DFT results

| Crystal | Space group | Case | Functional | Result |
|---|---|---|---|---|
| LaSn2 | P-3m1 | on the lattice of SrSn2 | hybrid DFT (HSE06) | lowest optical phonon frequency at Γ (imaginary shown as negative) 81.75 cm⁻¹ |
| In2Al2PSb3 | P-4m2 | - | DD-PBE0 | theoretical lowest direct bandgap 0.836 eV |
| Ti2CSb | P63/mmc | - | DFT-PBEsol | lowest optical phonon frequency at Γ (imaginary shown as negative) 80.29 cm⁻¹ |
| CdCu2O3 | Pmmn, no. 59 | - | optB88-vdW | average volume per atom 12.0 Å³/atom |